Calculated properties

We ran hybrid DFT (HSE06) on Ti_Zr-O_i in monoclinic ZrO2 (P2_1/c, no. 14) (spin-1/2 center with charge +1 and roughly C1 symmetry) and found that its sum of O atomic spin populations is 1.03 electrons, its sum of Ti atomic spin populations is -0.01 electrons and its sum of Zr atomic spin populations is -0.03 electrons.